Simulation summary

## orthorhombic lithium orthothiostannate
DFT (r2SCAN) results
mean phonon frequency (Li): 287 cm-1
mean phonon frequency (Sn): 148 cm-1
mean phonon frequency (S): 219 cm-1

## Cs4FeO3 in P-1, No. 2
r2SCAN+U+rVV10 results
mean phonon frequency (Cs): 69 cm-1
mean phonon frequency (Fe): 214 cm-1
mean phonon frequency (O): 278 cm-1

## Ba3MnSb2O9 in C2/c, No. 15
r2SCAN+U results
mean phonon frequency (Ba): 93 cm-1
mean phonon frequency (Mn): 202 cm-1
mean phonon frequency (Sb): 241 cm-1
mean phonon frequency (O): 386 cm-1

## LiUO2(BO3) in P21/c, No. 14
DFT (r2SCAN) results
mean phonon frequency (Li): 351 cm-1
mean phonon frequency (U): 151 cm-1
mean phonon frequency (B): 879 cm-1
mean phonon frequency (O): 449 cm-1

## MgIn2Se4 (magnesium indium selenide) in R-3m, No. 166
r2SCAN+rVV10 results
mean phonon frequency (Mg): 214 cm-1
mean phonon frequency (In): 125 cm-1
mean phonon frequency (Se): 141 cm-1

## Pb(OH)Br (lead hydroxybromide) in Pnma, No. 62
DFT (r2SCAN) results
mean phonon frequency (Pb): 66 cm-1
mean phonon frequency (O): 358 cm-1
mean phonon frequency (H): 1587 cm-1
mean phonon frequency (Br): 76 cm-1

## YNiAl4Ge2 in R-3m, No. 166
DFT (r2SCAN) results
mean phonon frequency (Y): 135 cm-1
mean phonon frequency (Ni): 221 cm-1
mean phonon frequency (Al): 266 cm-1
mean phonon frequency (Ge): 171 cm-1

## ordered Hg0.5Cd0.5Se in P-4m2, No. 115
r2SCAN+rVV10 results
mean phonon frequency (Hg): 58 cm-1
mean phonon frequency (Cd): 98 cm-1
mean phonon frequency (Se): 147 cm-1

## alpha-tin monosulfide
r2SCAN+rVV10 results
mean phonon frequency (Sn): 94 cm-1
mean phonon frequency (S): 205 cm-1

## BaAg2O4 in I41/a, No. 88
DFT (r2SCAN) results
mean phonon frequency (Ag): 197 cm-1
mean phonon frequency (Ba): 103 cm-1
mean phonon frequency (O): 408 cm-1

## MnTiO4 in P21/c, No. 14
r2SCAN+U results
mean phonon frequency (Mn): 324 cm-1
mean phonon frequency (Ti): 277 cm-1
mean phonon frequency (O): 466 cm-1

## ordered In0.125Ga0.875As in F-43m, No. 216
DFT (r2SCAN) results
mean phonon frequency (In): 134 cm-1
mean phonon frequency (Ga): 172 cm-1
mean phonon frequency (As): 185 cm-1

## melilite-type Sr2ZnGe2OS6
DFT (r2SCAN) results
mean phonon frequency (Sr): 108 cm-1
mean phonon frequency (Zn): 150 cm-1
mean phonon frequency (Ge): 231 cm-1
mean phonon frequency (O): 410 cm-1
mean phonon frequency (S): 245 cm-1

## Gd2ReO5 in P4/n
DFT (r2SCAN) results
mean phonon frequency (Gd): 131 cm-1
mean phonon frequency (Re): 201 cm-1
mean phonon frequency (O): 419 cm-1

## CoMn2TiO6 in R3
r2SCAN+U results
mean phonon frequency (Co): 195 cm-1
mean phonon frequency (Mn): 266 cm-1
mean phonon frequency (Ti): 308 cm-1
mean phonon frequency (O): 430 cm-1

## Ba3SrRhO6 in R-3c, No. 167
DFT (r2SCAN) results
mean phonon frequency: 250 cm-1
Debye temperature of the mean phonon frequency: 480 K
widest phonon gap: 24 cm-1
zero point energy: 46.5 meV/atom
isochoric specific heat at 298 K: 0.340 J/(g K)

## BiScSe3 in R3m, No. 160
r2SCAN+rVV10 results
mean phonon frequency (Bi): 80 cm-1
mean phonon frequency (Sc): 194 cm-1
mean phonon frequency (Se): 132 cm-1

## SrZn(OH)4·H2O in P-1, No. 2
DFT (r2SCAN) results
mean phonon frequency (Sr): 131 cm-1
mean phonon frequency (Zn): 175 cm-1
mean phonon frequency (O): 374 cm-1
mean phonon frequency (H): 1647 cm-1

## ZrF4 in P42/m
DFT (r2SCAN) results
mean phonon frequency (Zr): 250 cm-1
mean phonon frequency (F): 319 cm-1

## CuSiAsS in R3m
DFT (r2SCAN) results
mean phonon frequency (Cu): 129 cm-1
mean phonon frequency (Si): 344 cm-1
mean phonon frequency (As): 183 cm-1
mean phonon frequency (S): 289 cm-1

## MgGa2Te4 in P-42m, No. 111
r2SCAN+rVV10 results
mean phonon frequency (Mg): 239 cm-1
mean phonon frequency (Ga): 157 cm-1
mean phonon frequency (Te): 102 cm-1

## lanarkite-type dilead molybdate
DFT (r2SCAN) results
mean phonon frequency (Pb): 80 cm-1
mean phonon frequency (Mo): 284 cm-1
mean phonon frequency (O): 384 cm-1

## Cu2GaBSe4 in I-4
DFT (r2SCAN) results
mean phonon frequency (Cu): 124 cm-1
mean phonon frequency (Ga): 177 cm-1
mean phonon frequency (B): 516 cm-1
mean phonon frequency (Se): 176 cm-1

## Rh3InSnSe2 in R-3m, No. 166
DFT (r2SCAN) results
mean phonon frequency (Rh): 146 cm-1
mean phonon frequency (In): 106 cm-1
mean phonon frequency (Sn): 102 cm-1
mean phonon frequency (Se): 191 cm-1